Calculated properties

Formula; Space group; Case; Functional; Remark; Ionization energy [eV]
K4NaCl5; R-3m; (11-20) surface, 8.8 Å film; WC; -; 5.6
(110) zincblende HfC surface; -; t_film = 7.1 Å; PBE; -; 3.3
GeTe; -; film with its surfaces parallel to the (11-20) planes, slab thickness of about 8 Å; rev-vdW-DF2; -; 5.0
(010) monoclinic ordered In0.2Al0.8P0.6As0.4 surface; Cm; t_film = 8.0 Å; HSE06; -; 6.0
(100) tetragonal strontium iron arsenide SrFe2As2 surface; I4/mmm; t_film = 4.0 Å; r2SCAN; doubtful; 4.7
(110) cubic InN surface; -; t_film = 10.6 Å; HSE06; -; 5.9
SnGe2O6; C2/c; (001) surface, 10.6 Å film; LDA; -; 7.5
ordered WSe0.25S1.75; -; neutral vacant S site (site 2 of 3) in a sheet, 36 atoms per supercell; HSE06@PBE; doubtful; 6.0
(110) B1 ScN surface; -; t_film = 9.5 Å; LDA; -; 3.3
(111) α-Li2O surface; -; t_film = 5.3 Å; r2SCAN; -; 4.1
GaAl3N4; Pmn21; (100) surface, 4.7 Å film; PBE0@PBE; -; 6.7
(010) monoclinic ordered GeSe0.5Te0.5 surface; Cm; t_film = 6.1 Å; HSE06@PBE; -; 5.3